Simulation summary

At the r2SCAN+U and HSE06 level, InV<sub>3</sub>O<sub>8</sub> (space group P1, #1) (remark: signs depend on the cell's orientation) shows a piezo constant e31 of 0.33 C m⁻², a piezo constant e32 of -0.16 C m⁻², a piezo constant e33 of -0.30 C m⁻², a piezo constant e34 of -0.10 C m⁻², a piezo constant e35 of -0.03 C m⁻² and a piezo constant e36 of 0.00 C m⁻².
At the HSE06 + SOC level, BiTeS (space group C2/m, #12) shows an intrinsic conductivity normalised by the scattering time τ along the axis of highest σ at room temperature of 13 ×10¹⁸ per Ω m s, an intrinsic conductivity normalised by the scattering time τ along the axis of highest σ at 600 K of 23 ×10¹⁸ per Ω m s, an intrinsic conductivity normalised by the scattering time τ along the axis of highest σ at 900 K of 39 ×10¹⁸ per Ω m s, a σ<sub>2</sub>/τ (undoped, 300 K) of 4.2 ×10¹⁸ per Ω m s, a σ<sub>2</sub>/τ (undoped, 600 K) of 6.7 ×10¹⁸ per Ω m s and a σ<sub>2</sub>/τ (undoped, 900 K) of 9.7 ×10¹⁸ per Ω m s.
At the HSE06 + SOC level, holes in MgHfN2 (space group R-3m) shows a 300 K Seebeck coefficient when doped to 1e+18 carriers per cubic centimeter of 494 μV K⁻¹, a 300 K Seebeck coefficient when doped to 1e+19 carriers per cubic centimeter of 307 μV K⁻¹, a 300 K Seebeck coefficient when doped to 1e+20 carriers per cubic centimeter of 175 μV K⁻¹ and a 300 K Seebeck coefficient when doped to 1e+21 carriers per cubic centimeter of 75 μV K⁻¹.
At the r2SCAN+U level, FeGaTeO6 (space group P-31c) shows a Fe-projected mean phonon frequency of 219 cm^-1, a Ga-projected mean phonon frequency of 239 cm^-1, a Te-projected mean phonon frequency of 261 cm^-1 and an O-projected mean phonon frequency of 480 cm^-1.
According to r2SCAN + SOC, positive charge carriers (holes) in Na(CH<sub>4</sub>ON<sub>2</sub>)Cl·H<sub>2</sub>O (space group C2, #5) (remark: The holes are so heavy that they may hop rather than move in bands, which the calculation assumes) has a 600 K Seebeck coefficient when doped to 1e+18 carriers per cubic centimeter of 800 μV K⁻¹, a 600 K Seebeck coefficient when doped to 1e+19 carriers per cubic centimeter of 601 μV K⁻¹, a 600 K Seebeck coefficient when doped to 1e+20 carriers per cubic centimeter of 403 μV K⁻¹ and a 600 K Seebeck coefficient when doped to 1e+21 carriers per cubic centimeter of 203 μV K⁻¹.
According to r2SCAN, Sr<sub>3</sub>MgSiN<sub>4</sub> (space group Pnna, #52) has a highest polar longitudinal optical phonon frequency of 790 cm^-1.
According to r2SCAN, Bi2O2Te (space group I4/mmm) has an ion-clamped dielectric constant of 13.4, a refractive index of 3.65, a n<sub>max</sub> − n<sub>min</sub> of 0.573, a reflectance in the transparent region below the gap of 0.325, an electronic polarizability volume of 19.5 Å³ per formula unit and a highest polar longitudinal optical phonon frequency of 478 cm^-1.
At the r2SCAN+rVV10 and r2SCAN level, Ba<sub>2</sub>CaSe<sub>3</sub> (space group P-3m1, #164) shows a frequency of the most intense IR-active phonon of 150 cm^-1, an integrated molar absorption coefficient of the strongest IR band of 596 km/mol, a total infrared absorption intensity of 1377 km/mol and a highest polar longitudinal optical phonon frequency of 233 cm^-1.